Calculated properties

Calculations on Zn2GeSe4 (space group I-4) with derived from HSE06, and from the study of doping limits (r²SCAN, against HSE06's band edges) yield an energy difference between the n-type and p-type doping limits of 1.43 eV.